DFT results

According to DFT-r2SCAN, cubic V2MoFe (Fm-3m, no. 225) has a density of states within about 0.2 eV of the Fermi energy of 0.381 states/eV per atom.

According to r2SCAN-L, tetragonal Ga4AlN4As (I-4m2, no. 119) (at 10 GPa) has a density of states within about 0.2 eV of the Fermi energy of 0.071 states/eV per atom.